Within rVV10, N (C2/c) is found to have a shortest bond length from N to its first coordination sphere of 1.104 Å and a maximum distance from N to its first-shell neighbors of 1.104 Å.
AlBN2 (Pm) was studied in r²SCAN+rVV10, where its shortest bond length from N to its first coordination sphere equals 1.369 Å and its maximum distance from N to its first-shell neighbors equals 1.607 Å.
B4N3P (Cm, No. 8) was studied in DFT-r2SCAN, where its shortest bond length from N to its first coordination sphere equals 1.560 Å and its maximum distance from N to its first-shell neighbors equals 1.695 Å.
Within DFT-r2SCAN, LaLu3N2Se2F2 (Cm) is found to have a shortest bond length from N to its first coordination sphere of 2.166 Å and a maximum distance from N to its first-shell neighbors of 2.352 Å.
InAl3N4 (Pm) was studied in DFT-r2SCAN, where its shortest bond length from N to its first coordination sphere equals 1.835 Å and its maximum distance from N to its first-shell neighbors equals 2.159 Å.
Within DFT-r2SCAN, ordered Sc0.4In0.2Al0.4N (C2/m, No. 12) is found to have a shortest bond length from N to its first coordination sphere of 2.041 Å and a maximum distance from N to its first-shell neighbors of 2.373 Å.
Within DFT-r2SCAN, MnFe2ZnN (P4/mmm, No. 123) (+2% biaxial strain in the (110) plane, other dimensions held) (remark: doubtful: two programs disagree under PBEsol) is found to have a shortest bond length from N to its first coordination sphere of 1.904 Å and a maximum distance from N to its first-shell neighbors of 2.049 Å.
AlB3N4 (Pm, No. 6) was studied in r²SCAN+rVV10, where its shortest bond length from N to its first coordination sphere equals 1.468 Å and its maximum distance from N to its first-shell neighbors equals 1.628 Å.